Calculated properties

[HSE06] a Si dangling bond (backed by three C) near the interface of SiO2 on the polar faces of 4H-SiC, 0.8 Å into the 4H-SiC from interface 1, the Si face, (0001), of 4H-SiC against SiO2, total charge 0, reaction: Si-H + H′2 → Si-H′ + HH′ (remark: one path at one site in one model; an end point may not be fully relaxed; this method missed its lab check): TS energy vs. isolated neutral passivated site + H2(g) = 2.90 eV